Computed values

r²SCAN run on (110) tetragonal CuPdTiHf surface (space group P4mm, tetragonal), 6.8-Å-thick slab finished: average DOS within approximately ±0.2 eV of the Fermi level = 0.773 states/eV per atom
GGA-PBEsol run on (110) orthorhombic AlIn2As3 surface (space group C222_1, orthorhombic), 16.9-Å-thick slab finished: surface energy σ = 0.83 J/m^2
r²SCAN run on (010) monoclinic ordered Hf0.5Ti0.5Ni surface (space group P2_1/m, monoclinic), 7.9-Å-thick slab finished: average DOS within approximately ±0.2 eV of the Fermi level = 0.829 states/eV per atom
r2SCAN+rVV10 run on CuGaSn (space group R-3m), (10-11) surface, 11.0 Å film finished: average DOS within approximately ±0.2 eV of the Fermi level = 0.311 states/eV per atom
HSE12s run on tetragonal Ga6ScLa (space group P4/mmm, tetragonal), Hg(Ga) center (next to 8 Ga and 4 La), 1-in-24 replacement finished: average DOS within approximately ±0.4 eV of the Fermi level = 0.373 states/eV per atom
r2SCAN+SOC run on hexagonal Ti5Ge3 (space group P6_3/mcm, hexagonal), Ru(Ge) center, 1-in-12 replacement finished: average DOS within approximately ±0.4 eV of the Fermi level = 0.767 states/eV per atom
HSE run on monoclinic AuCaBaO2Cl (space group P2/m, monoclinic) finished: mean atomic volume = 22.6 Å³/atom
MS-B86bl run on (010) orthorhombic Ag3SF2 surface (space group Immm, orthorhombic), 7.3-Å-thick slab finished: average DOS within approximately ±0.2 eV of the Fermi level = 0.264 states/eV per atom
rMS-RPBEl run on rhombohedral bismuth iron oxide, In(Fe) center, 1-in-8 replacement finished: total magnetization of the cell = 5 μ_B, highest spin magnetic moment among all atomic sites = 3.960 μ_B
DFT-LDA run on 1T-TaS2 (space group P-3m1) finished: average DOS within approximately ±0.4 eV of the Fermi level = 0.469 states/eV per atom
r²SCAN run on Zr2Co3Si4 (space group Cmce), (110) surface, 7.2 Å film finished: calculated bandgap = 0.00 eV
SevenNet-0 (machine-learned potential) run on (11-20) trigonal CuNiCo2 surface (space group P3m1, trigonal), 3.7-Å-thick slab finished: surface energy σ = 2.13 J/m^2
GGA-PBEsol run on monoclinic Pd2Pt4V (space group C2/m, monoclinic) finished: θD from elastic constants = 327.2 K
SevenNet-l3i5 (machine-learned potential) run on V3Ru4Ni (space group I4/mmm) finished: E_form = -0.22 eV atom⁻¹
r2SCAN+D3(BJ) run on In2AsSb (space group P4/nmm), (101) surface, 8.5 Å film finished: WF = 4.12 eV
mBEEF run on indium orthovanadate-I (remark: doubtful: it includes the strain energy of another functional's geometry) finished: E_form = -2.25 eV atom⁻¹